Simulation summary

Task: estimate the r²SCAN result for Rh2MnSi (space group Fm-3m).
Answer: states at the Fermi level 0.27 per eV per atom

Q: What does r²SCAN give for Y4MgAg5 (space group P4/mmm)?
A: The states at the Fermi level is 0.59 per eV per atom.